HfZrO4 (space group P-4m2), +1.5% biaxial strain in the (001) plane, other dimensions held by DFT (LDA) (remark: without LO-TO splitting) -> ω_max(Γ) 655 1/cm